{"compound": "orthorhombic Ta₃Ni", "space_group": "Cmmm", "system": "external pressure of 8 GPa", "method": "DFT (LDA)", "density of electronic states g(E) within roughly 0.2 eV on either side of the Fermi level [states/eV per atom]": 0.942, "⟨vF⟩ [10⁵ m/s]": 3.946}
{"compound": "hexagonal Sr₄PdCuZn₂", "space_group": "P-6m2", "method": "BEEF-vdW", "density of electronic states g(E) within roughly 0.2 eV on either side of the Fermi level [states/eV per atom]": 0.780}
{"compound": "hexagonal Co₃Ni", "space_group": "P6₃/mmc", "method": "AM05", "density of electronic states g(E) within roughly 0.2 eV on either side of the Fermi level [states/eV per atom]": 0.644, "spin polarization ratio near the Fermi energy [%]": -51.67, "max. atomic spin moment ms [Bohr magnetons]": 1.718}
{"compound": "tetragonal AgCu₅P", "space_group": "P4/mmm", "system": "(100) in-plane biaxial strain of +2.4%, no out-of-plane cell relaxation", "method": "DFT-PBEsol", "density of electronic states g(E) within roughly 0.2 eV on either side of the Fermi level [states/eV per atom]": 0.354, "energy relative to the unstrained structure [meV/atom]": 13.04, "average in-plane normal stress (+ tensile, − compressive) [GPa]": 6.469}
{"compound": "tetragonal TaCo₂Al₅", "space_group": "I4/mmm", "method": "r2SCAN+rVV10", "density of electronic states g(E) within roughly 0.2 eV on either side of the Fermi level [states/eV per atom]": 0.156}
{"compound": "trigonal Ge₂HgS₂Te", "space_group": "P-3m1", "method": "optB86b-vdW", "density of electronic states g(E) within roughly 0.2 eV on either side of the Fermi level [states/eV per atom]": 0.190}
{"compound": "MgSc2Ge2", "space_group": "P4/mbm", "method": "SCAN", "density of electronic states g(E) within roughly 0.2 eV on either side of the Fermi level [states/eV per atom]": 0.301}
{"compound": "rocksalt AlP", "space_group": "Fm-3m", "method": "BLYP", "density of electronic states g(E) within roughly 0.2 eV on either side of the Fermi level [states/eV per atom]": 0.390, "⟨vF⟩ [10⁵ m/s]": 6.055, "polycrystalline shear modulus in the Voigt-Reuss-Hill approximation [GPa]": 41.52, "Hill-averaged Young's modulus [GPa]": 106.0, "elastic stiffness constant C11 [GPa]": 138.5, "elastic stiffness constant C12 [GPa]": 48.93}